The F_O–Ge_La complex in A-lanthanum sesquioxide (charge +1, spin 1/2, on the O site with 6 La at a mean 2.73 Å, about Cs symmetry, nucleus: La with 7 O at 2.36 to 2.78 Å, 3.92 Å from the atom with the most spin, mean of 2 alike) was studied in DFT-HSE06 (remark: this charge is never the stable one; the isotropic part lacks core polarization), where its ¹³⁹La isotropic hyperfine coupling constant equals 9.32 MHz and its ¹³⁹La dipolar hyperfine term A_dip (A∥ = A_iso + 2A_dip) equals 1.33 MHz.